Calculated properties

rSCAN predicts that hexagonal ZnSe (+1.5% biaxial strain in the (0001) plane) has an energy relative to the unstrained cell of 3.731 meV/atom and a mean in-plane stress, positive in tension of 1.973 GPa.

PBE+D3(BJ) predicts that Li2InSb in P4/mmm (+0.8% biaxial strain in the (001) plane) (remark: doubtful: the k-mesh, or the interpolation on it, may be too coarse) has an energy relative to the unstrained cell of 0.643 meV/atom and a mean in-plane stress, positive in tension of 0.659 GPa.

PET-OMat-S (machine-learned potential) predicts that ferruccite (NaBF4) in Cmcm (+1% biaxial strain in the (001) plane) has an energy relative to the unstrained cell of 0.381 meV/atom and a mean in-plane stress, positive in tension of 0.471 GPa.

DFT-PBEsol gives Mg$_{2}$HgSeTe$_{2}$ in P3m1 (+2.4% biaxial strain in the (0001) plane) an energy relative to the unstrained cell of 7.938 meV/atom and a mean in-plane stress, positive in tension of 1.678 GPa.

DFT-PBEsol gives LiAgTa2O6 in R3 (-0.5% biaxial strain in the (0001) plane) an energy relative to the unstrained cell of 0.521 meV/atom and a mean in-plane stress, positive in tension of -1.131 GPa.

DFT-PBE gives SnCu$_{2}$Ag in Pm (+3.6% uniaxial strain along [001], other dimensions held) (remark: doubtful) an energy relative to the unstrained cell of 5.613 meV/atom.

PBE+D3 gives cubic CsCdCl3 in Pm-3m (+2% biaxial strain in the (001) plane) an energy relative to the unstrained cell of 4.832 meV/atom and a mean in-plane stress, positive in tension of 1.247 GPa.

MACE-MPA-0+D3(BJ) (machine-learned potential) gives MoSSe in P$\bar{3}$m1 (-4.5% biaxial strain in the (0001) plane) an energy relative to the unstrained cell of 77.47 meV/atom and a mean in-plane stress, positive in tension of -15.71 GPa.

DFT-PBE gives 24R-SiC in R3m (+1.2% biaxial strain in the (0001) plane) an energy relative to the unstrained cell of 5.237 meV/atom and a mean in-plane stress, positive in tension of 6.588 GPa.

DFT-r2SCAN predicts that LaKSiS$_{4}$ in P2$_{1}$/m (-1.5% uniaxial strain along [100]) has an energy relative to the unstrained cell of 0.849 meV/atom and a uniaxial stress, positive in tension of -0.644 GPa.

DFT-r2SCAN gives Sc$_{4}$YN$_{5}$ in C2/m (+2% biaxial strain in the (001) plane, other dimensions held) an energy relative to the unstrained cell of 13.35 meV/atom and a mean in-plane stress, positive in tension of 8.870 GPa.

PET-MAD-S 1.6 (machine-learned potential) gives CaPb2Zr3O9 in P4mm (-1.5% biaxial strain in the (001) plane, other dimensions held) an energy relative to the unstrained cell of 6.837 meV/atom and a mean in-plane stress, positive in tension of -5.215 GPa.